Computed values

formula  symmetry  case  method  remark  total magnetic moment per atom [Bohr magnetons per atom]
Cr3NbC4  Pm-3m  -  BEEF-vdW  -  0.68
CrRbSe2  R-3m  (11-20) face, 7.6-Å-thick slab  HSE  -  0.75
PuAl4  Imma  (100) surface, 8.8 Å film  DFT-LDA  not the ground state  1.11
Co3Cu5  R-3m  (11-20) surface, 4.9 Å film  r²SCAN  -  0.75